First-principles data

LDA run on (1 0 0) Si2TiZr surface (Pmn21), 3.7 Å film (remark: doubtful: it includes the strain energy of another functional's geometry) finished: surface energy = 2.3 J/m^2
r²SCAN+SOC run on (1 1 1) NaTh3 surface (Pm-3m), 14.3 Å film finished: surface energy = 0.9 J/m^2
WC run on C49 TiSi2 (Cmcm), (100) surface, 8.9 Å film (remark: doubtful: it includes the strain energy of another functional's geometry) finished: surface energy = 2.2 J/m^2
PET-MAD-S 1.6 (machine-learned potential) run on (0 1 0) As2MoNb surface (P21/m), 6.9 Å film finished: surface energy = 1.7 J/m^2
WC run on (1 1 0) tungsten surface (Im-3m), 9.0 Å film (remark: doubtful: it includes the strain energy of another functional's geometry) finished: surface energy = 3.5 J/m^2 [measured: W (Im-3m): mean surface energy 3 J/m²]
r2SCAN run on (1 0 1) Cu2Te2Tl surface (I4/mmm), 3.9 Å film (remark: doubtful: it includes the strain energy of another functional's geometry) finished: surface energy = 0.2 J/m^2
PET-OMAD-S (machine-learned potential) run on (1 0 0) gallium antimonide surface (I-4m2), 16.3 Å film finished: surface energy = 0.4 J/m^2
MACE-MPA-0 (machine-learned potential) run on (11-20) iron palladium surface (R-3m), 8.1 Å film finished: surface energy = 1.7 J/m^2
PBEsol run on rutile VO2 (P42/mnm), (100) surface, 11.3 Å film finished: surface energy = 0.7 J/m^2
revTPSS run on LiCoO2 (P63mc), (11-20) surface, 7.1 Å film (remark: doubtful: it includes the strain energy of another functional's geometry) finished: surface energy = 2.3 J/m^2
PBE run on (11-20) CuPt-ordered AlInP2 surface (R3m), 4.0 Å film finished: surface energy = 0.6 J/m^2
PBE+D3(BJ) run on (0 0 1) rubidium fluoride surface (Fm-3m), 13.7 Å film finished: surface energy = 0.3 J/m^2
PBE run on rutile (titania), (1 0 0) surface, 11.5 Å film (remark: doubtful: it includes the strain energy of another functional's geometry) finished: surface energy = 0.6 J/m^2 [measured: TiO2 (rutile, P42/mnm): mean surface energy 2.2 J/m² (anhydrous surface)]
MACE-MPA-0 (machine-learned potential) run on tetragonal WSi2 (I4/mmm), (100) surface, 9.7 Å film finished: surface energy = 2.8 J/m^2
LDA run on (11-20) rhombohedral aluminium carbide surface, 6.7 Å film (remark: doubtful: it includes the strain energy of another functional's geometry) finished: surface energy = 2.2 J/m^2
r2SCAN run on (1 1 0) B2 AlIr surface, 4.2 Å film (remark: doubtful: it includes the strain energy of another functional's geometry) finished: surface energy = 2.4 J/m^2
LDA run on (0 1 0) GaInSb2 surface (Cm), 11.4 Å film (remark: doubtful: it includes the strain energy of another functional's geometry) finished: surface energy = 0.5 J/m^2
r2SCAN run on (11-20) MgPbSeTe surface (R3m), 4.3 Å film finished: surface energy = 0.2 J/m^2
PBE run on (1 1 0) zinc blende hafnium monocarbide surface (F-43m), 7.1 Å film finished: surface energy = 2.0 J/m^2 [measured: HfC (phase not stated): mean surface energy 2.13 J/m² (1723 K, multiphase equilibrium)]
LDA run on (0 0 1) B1 indium(III) nitride surface, 9.3 Å film (remark: doubtful: it includes the strain energy of another functional's geometry) finished: surface energy = 1.1 J/m^2
PET-OMAD-S (machine-learned potential) run on (10-10) AuLiSn surface (P63/mmc), 8.2 Å film finished: surface energy = 1.1 J/m^2
PBEsol+D3(BJ) run on zinc-blende CdTe (F-43m), (110) surface, 9.4 Å film (remark: doubtful: it includes the strain energy of another functional's geometry) finished: surface energy = 0.5 J/m^2
PBE run on PbPd2As2 (P4/nmm), (100) surface, 6.6 Å film finished: surface energy = 0.5 J/m^2
PBE run on (0 1 0) AgAl3TaTi surface (Amm2), 6.0 Å film finished: surface energy = 1.7 J/m^2